First-principles data

We ran PET-OMat-S (machine-learned potential) on Mg2Ga4SnGeN8 [Amm2] and found that its shear modulus (Hill average) is 83.67 GPa, its Young's modulus (Hill average) is 209.4 GPa, its highest zone-centre vibration of the computed cell is 689.1 cm⁻¹, its Poisson's ratio (Hill average) is 0.251, its longitudinal speed of sound in a polycrystal is 6.944 km/s and its transverse speed of sound in a polycrystal is 4.003 km/s. We ran PET-MAD-S 1.6 (machine-learned potential) on Pt4Cu3AgBi8 [P-3m1] and found that its shear modulus (Hill average) is 26.85 GPa, its Young's modulus (Hill average) is 72.39 GPa, its elastic constant C11 is 113.3 GPa, its elastic constant C12 is 64.03 GPa, its elastic constant C13 is 55.58 GPa and its elastic constant C33 is 140.6 GPa. When Al8N2P4SbAs [Amm2] is calculated with PET-OMAD-S (machine-learned potential), the shear modulus (Hill average) is 45.49 GPa, the Young's modulus (Hill average) is 116.3 GPa, the highest zone-centre vibration of the computed cell is 622.5 cm⁻¹, the energy of mixing from Al4NP2As and Al4NP2Sb in the Pmm2 structure is 5.849 meV/atom, the Poisson's ratio (Hill average) is 0.278 and the longitudinal speed of sound in a polycrystal is 6.805 km/s. We ran PET-OMat-S (machine-learned potential) on SrFeO6I [P312] (remark: not the ground state) and found that its shear modulus (Hill average) is 42.43 GPa, its Young's modulus (Hill average) is 109.6 GPa, its elastic constant C11 is 182.2 GPa, its elastic constant C12 is 81.11 GPa, its elastic constant C13 is 48.46 GPa and its elastic constant C33 is 108.4 GPa. We ran MACE-MPA-0 (machine-learned potential) on V2WB6 [P6/mmm] and found that its shear modulus (Hill average) is 232.2 GPa, its Young's modulus (Hill average) is 560.4 GPa, its elastic constant C11 is 679.7 GPa, its elastic constant C12 is 146.0 GPa, its elastic constant C13 is 182.0 GPa and its elastic constant C33 is 502.9 GPa. We ran MACE-MPA-0 (machine-learned potential) on Ca2Mn2P2N [C2/m] and found that its shear modulus (Hill average) is 40.47 GPa, its Young's modulus (Hill average) is 101.7 GPa, its Poisson's ratio (Hill average) is 0.256, its longitudinal speed of sound in a polycrystal is 5.586 km/s, its transverse speed of sound in a polycrystal is 3.197 km/s and its elastic Debye temperature is 420.2 K. We ran PET-OMat-S (machine-learned potential) on Au3TaSe2S2 [Cmm2] and found that its shear modulus (Hill average) is 16.21 GPa, its Young's modulus (Hill average) is 41.43 GPa, its highest zone-centre vibration of the computed cell is 365.6 cm⁻¹, its energy of mixing from Au3TaSe4 and Au3TaS4 in the P-43m structure is -0.607 meV/atom, its Poisson's ratio (Hill average) is 0.277 and its longitudinal speed of sound in a polycrystal is 2.698 km/s. We ran MACE-MPA-0 (machine-learned potential) on VCo5 [Cmmm] and found that its shear modulus (Hill average) is 110.8 GPa, its Young's modulus (Hill average) is 283.7 GPa, its Poisson's ratio (Hill average) is 0.280, its longitudinal speed of sound in a polycrystal is 6.451 km/s, its transverse speed of sound in a polycrystal is 3.566 km/s and its elastic Debye temperature is 532.3 K. When HfTi2MoN4 [P-3m1] is calculated with PET-OMAD-S (machine-learned potential), the shear modulus (Hill average) is 160.6 GPa, the Young's modulus (Hill average) is 403.1 GPa, the elastic constant C11 is 444.0 GPa, the elastic constant C12 is 116.3 GPa, the elastic constant C13 is 209.0 GPa and the elastic constant C33 is 563.1 GPa. We ran PET-OMAD-S (machine-learned potential) on KTlCl4 [I41/a] and found that its shear modulus (Hill average) is 4.59 GPa, its Young's modulus (Hill average) is 12.26 GPa, its elastic constant C11 is 19.63 GPa, its elastic constant C12 is 11.34 GPa, its elastic constant C13 is 8.52 GPa and its elastic constant C33 is 17.33 GPa. We ran MACE-MPA-0 (machine-learned potential) on MnFe5Co2 [Cmm2] and found that its shear modulus (Hill average) is 68.21 GPa, its Young's modulus (Hill average) is 180.3 GPa, its Poisson's ratio (Hill average) is 0.322, its longitudinal speed of sound in a polycrystal is 5.650 km/s, its transverse speed of sound in a polycrystal is 2.898 km/s and its elastic Debye temperature is 427.5 K. When Hf3Ti4N7 [I4mm] is calculated with PET-OMat-S (machine-learned potential), the shear modulus (Hill average) is 148.2 GPa, the Young's modulus (Hill average) is 372.3 GPa, the elastic constant C11 is 460.2 GPa, the elastic constant C12 is 199.8 GPa, the elastic constant C13 is 120.7 GPa and the elastic constant C33 is 490.9 GPa. We ran PET-OMat-S (machine-learned potential) on Ru2Co3Ni [P3m1] and found that its shear modulus (Hill average) is 111.2 GPa, its Young's modulus (Hill average) is 284.4 GPa, its elastic constant C11 is 382.9 GPa, its elastic constant C12 is 148.9 GPa, its elastic constant C13 is 120.1 GPa and its elastic constant C33 is 387.7 GPa. When Hf2MoO6 [C2/m] is calculated with DFT (PBEsol), the shear modulus (Hill average) is 106.4 GPa, the Young's modulus (Hill average) is 278.1 GPa and the Poisson's ratio (Hill average) is 0.306. We ran PET-OMat-S (machine-learned potential) on Zr2ZnAl [I4/mmm] and found that its shear modulus (Hill average) is 38.11 GPa, its Young's modulus (Hill average) is 101.2 GPa, its elastic constant C11 is 149.5 GPa, its elastic constant C12 is 62.65 GPa, its elastic constant C13 is 80.34 GPa and its elastic constant C33 is 139.9 GPa. We ran PET-OMat-S (machine-learned potential) on Co3Rh5Zn4B4 [P1] and found that its shear modulus (Hill average) is 77.57 GPa, its Young's modulus (Hill average) is 204.1 GPa, its highest zone-centre vibration of the computed cell is 643.5 cm⁻¹, its energy of mixing from Rh2ZnB and Co2ZnB in the Cmcm structure is 26.76 meV/atom, its Poisson's ratio (Hill average) is 0.316 and its longitudinal speed of sound in a polycrystal is 5.661 km/s. When Rb2Cu2HfTe4 [C222] is calculated with PET-OMat-S (machine-learned potential), the shear modulus (Hill average) is 12.28 GPa, the Young's modulus (Hill average) is 30.79 GPa, the Poisson's ratio (Hill average) is 0.253, the longitudinal speed of sound in a polycrystal is 2.583 km/s, the transverse speed of sound in a polycrystal is 1.485 km/s and the elastic Debye temperature is 153.6 K. We ran PET-OMat-S (machine-learned potential) on Sc6AlN7 [R-3m] and found that its shear modulus (Hill average) is 142.2 GPa, its Young's modulus (Hill average) is 344.6 GPa, its elastic constant C11 is 398.4 GPa, its elastic constant C12 is 110.0 GPa, its elastic constant C13 is 86.61 GPa and its elastic constant C33 is 427.5 GPa. When PdSnS4 [P-1] is calculated with r²SCAN+D3(BJ), the shear modulus (Hill average) is 27.68 GPa, the Young's modulus (Hill average) is 69.16 GPa and the Poisson's ratio (Hill average) is 0.249. When Li8Ba2Bi3Sb [Pm] is calculated with PET-OMAD-S+D3(BJ) (machine-learned potential), the shear modulus (Hill average) is 23.08 GPa, the Young's modulus (Hill average) is 55.53 GPa, the highest zone-centre vibration of the computed cell is 400.2 cm⁻¹, the energy of mixing from Li4BaBi2 and Li4BaSb2 in the R-3m structure is 0.634 meV/atom, the Poisson's ratio (Hill average) is 0.203 and the longitudinal speed of sound in a polycrystal is 3.352 km/s. We ran MACE-MPA-0 (machine-learned potential) on SrMg3Cu [P21/m] and found that its shear modulus (Hill average) is 11.35 GPa, its Young's modulus (Hill average) is 30.08 GPa, its Poisson's ratio (Hill average) is 0.325, its longitudinal speed of sound in a polycrystal is 3.860 km/s, its transverse speed of sound in a polycrystal is 1.965 km/s and its elastic Debye temperature is 223.3 K. We ran PET-OMat-S (machine-learned potential) on BaPtAuBiSb [P21/m] and found that its shear modulus (Hill average) is 22.62 GPa, its Young's modulus (Hill average) is 60.83 GPa, its Poisson's ratio (Hill average) is 0.345, its longitudinal speed of sound in a polycrystal is 3.009 km/s, its transverse speed of sound in a polycrystal is 1.465 km/s and its elastic Debye temperature is 163.1 K. When YSc4AlN6 [C2/m] is calculated with DFT (PBEsol), the shear modulus (Hill average) is 149.0 GPa, the Young's modulus (Hill average) is 358.8 GPa, the Poisson's ratio (Hill average) is 0.204, the longitudinal speed of sound in a polycrystal is 9.294 km/s, the transverse speed of sound in a polycrystal is 5.669 km/s and the elastic Debye temperature is 829.9 K. When Ba4GeTeIBr [P2/m] is calculated with DFT (r2SCAN), the shear modulus (Hill average) is 13.38 GPa, the Young's modulus (Hill average) is 33.48 GPa, the energy of mixing from Ba4GeTeI2 and Ba4GeTeBr2 in the P2/m structure is -7.134 meV/atom, the Poisson's ratio (Hill average) is 0.251, the longitudinal speed of sound in a polycrystal is 2.951 km/s and the transverse speed of sound in a polycrystal is 1.700 km/s. We ran PET-OMAD-S (machine-learned potential) on Mg3Cd3La8Ge2 [I4/mmm] and found that its shear modulus (Hill average) is 12.47 GPa, its Young's modulus (Hill average) is 34.18 GPa, its highest zone-centre vibration of the computed cell is 189.1 cm⁻¹, its energy of mixing from Mg3La4Ge and Cd3La4Ge in the P4/mmm structure is -4.359 meV/atom, its Poisson's ratio (Hill average) is 0.371 and its longitudinal speed of sound in a polycrystal is 3.143 km/s. We ran PET-OMat-S (machine-learned potential) on ordered Ta0.5Nb0.5Ni5 [P-1] and found that its shear modulus (Hill average) is 80.12 GPa, its Young's modulus (Hill average) is 212.1 GPa, its highest zone-centre vibration of the computed cell is 267.0 cm⁻¹, its energy of mixing from TaNi5 and NbNi5 in the C2/m structure is 0.058 meV/atom, its Poisson's ratio (Hill average) is 0.324 and its longitudinal speed of sound in a polycrystal is 5.527 km/s. When CdZnHg2Se3Te [Cm] is calculated with DFT (PBEsol), the shear modulus (Hill average) is 16.20 GPa, the Young's modulus (Hill average) is 43.93 GPa, the highest zone-centre vibration of the computed cell is 195.1 cm⁻¹, the energy of mixing from CdHg3Se3Te and CdZn3Se3Te in the R3m structure is 4.307 meV/atom, the Poisson's ratio (Hill average) is 0.356 and the longitudinal speed of sound in a polycrystal is 3.243 km/s. We ran PET-OMat-S (machine-learned potential) on Y2Fe3Si [P63/mmc] and found that its shear modulus (Hill average) is 52.61 GPa, its Young's modulus (Hill average) is 129.2 GPa, its elastic constant C11 is 163.2 GPa, its elastic constant C12 is 40.42 GPa, its elastic constant C13 is 39.64 GPa and its elastic constant C33 is 148.5 GPa. When AgHg2BSe4 [I-4] is calculated with PET-OMat-S+D3(BJ) (machine-learned potential), the shear modulus (Hill average) is 16.10 GPa, the Young's modulus (Hill average) is 44.25 GPa, the elastic constant C11 is 73.67 GPa, the elastic constant C12 is 51.23 GPa, the elastic constant C13 is 51.02 GPa and the elastic constant C33 is 73.48 GPa. We ran MACE-MPA-0 (machine-learned potential) on Li4Cd2Si2SeS5Te2 [P1] and found that its shear modulus (Hill average) is 15.54 GPa, its Young's modulus (Hill average) is 40.37 GPa, its highest zone-centre vibration of the computed cell is 488.6 cm⁻¹, its energy of mixing from Li2CdSiSe3Te and Li2CdSiS3Te in the Cm structure is -0.494 meV/atom, its Poisson's ratio (Hill average) is 0.299 and its longitudinal speed of sound in a polycrystal is 3.928 km/s. We ran PET-OMAD-S (machine-learned potential) on Sr5Ca2 [C2/m] and found that its shear modulus (Hill average) is 6.93 GPa, its Young's modulus (Hill average) is 17.67 GPa, its Poisson's ratio (Hill average) is 0.276, its longitudinal speed of sound in a polycrystal is 2.967 km/s, its transverse speed of sound in a polycrystal is 1.650 km/s and its elastic Debye temperature is 150.2 K. When VFe8 [I4/mmm] is calculated with MACE-MPA-0 (machine-learned potential), the shear modulus (Hill average) is 91.06 GPa, the Young's modulus (Hill average) is 236.7 GPa, the elastic constant C11 is 290.9 GPa, the elastic constant C12 is 152.3 GPa, the elastic constant C13 is 155.9 GPa and the elastic constant C33 is 265.6 GPa.